Computed values

BiIn3O6 (R3) (-1% (11-20) biaxial strain) was studied in RPBE, where its theoretical smallest direct gap equals 2.376 eV.
Within PBE+U, Sr3VRuO7 (I4mm) is found to have a net moment of 0.0 μB per atom.
Within PET-OMat-S (machine-learned potential), ordered Ge0.25Si0.75O2 (Cmmm) is found to have a volume of 8 Å³ per atom.
Within DFT (PBEsol), CdZnSiO4 (Imma) is found to have a theoretical smallest direct gap of 1.094 eV.